First-principles data

With B3PW91, we obtain for KMgPCl6 [P312, trigonal] a calculated band gap of 4.50 eV.

With PBEsol+DMFT, we obtain for TiTaSi [P4/nmm, tetragonal] a calculated band gap of 0.00 eV.